Computed values

Task: estimate the LDA on r2SCAN+rVV10 geometries result for a freestanding (100)-oriented antipolar Pbca HfO₂ thin film with a thickness of 6 cation layers (top and bottom surfaces each with 1 HF added per 26 Å², Miller indices of the 10.0 × 5.2 × 5.0 Å cell) (remark: not checked against measurements; the bare film is only metastable).
Answer: integral adsorption energy per HF, starting from the uncovered film (negative for exothermic uptake) -2.645 eV

Task: estimate the r2SCAN+rVV10 result for a free-standing (001) film of 6 cation layers cut from tetragonal (P42/nmc) Hf0.5Zr0.5O2 (indexed on a 3.6 × 3.6 × 5.2 Å cell, Hf and Zr in alternate planes, with 2 NH3 taken up on each face per 26 Å² cell) (remark: not checked against measurements; the bare film is only metastable; it may have no barrier to the lower form; only metastable).
Answer: integral adsorption energy per NH₃, starting from the uncovered film (negative for exothermic uptake) -0.914 eV